Calculated properties

compound, space group, system, theory, remark, result, expt.
HfSnS2Se2, "Pm, #6", "2D sheet, 2L", HSEsol, doubtful: the gap is so narrow that the bands may be crossed or inverted, calculated E_g (direct) 1.022 eV, -
SnGeSb4Te8, C2/m, "sheet, 2 layers", LAK, -, calculated E_g (direct) 0.370 eV, -
arsenic triselenide, -, 2D sheet, revTPSS, -, electron effective mass 0.95 m₀, -
Li4Zn4AsP3, "P-43m, #215", -, LDA, -, n_e − n_o 0.000, -
bismuth telluride, "R-3m, #166", -, HSE06+D3(BJ), -, calculated electronic band gap 0.55 eV, band gap = 0.15 eV (0 K)
RhPd2, "P-3m1, #164", -, r²SCAN+SOC, -, density of states within about 0.4 eV of the Fermi energy 1.627 states/eV per atom, -
zinc blende copper(I) chloride, "F-43m, #216", -, SCAN, "doubtful: the cells may differ in a second way, such as a distortion that only some of them made, so their differences needn't come from the stated change", calculated electronic band gap 0.81 eV, "band gap = 3.39 eV (low temperature, exciton energy plus binding energy, exciton spectroscopy)"
hexagonal close-packed strontium, -, "(10-10) surface plane, d_slab = 10.8 Å", PBEsol, doubtful, density of states within about 0.2 eV of the Fermi energy 1.508 states/eV per atom, -
Hf2SSe2Te, "P3m1, #156", "neutral native Hf interstitial (Hf_i), 24-atom supercell", r²SCAN+D3(BJ), -, density of states within about 0.4 eV of the Fermi energy 0.286 states/eV per atom, -
WGeSi, "I4mm, #107", -, PET-MAD-S 1.6 (machine-learned potential), -, average volume per atom 14.2 Å³ per atom, -
BiSbSTe2, "C2/m, #12", -, PBE, -, E_form -0.18 eV per atom, -
GeSi7, "Pm, #6", -, LDA, -, calculated largest energy gap near the Fermi level 0.232 eV; calculated highest occupied to lowest unoccupied eigenvalue gap 0.232 eV, -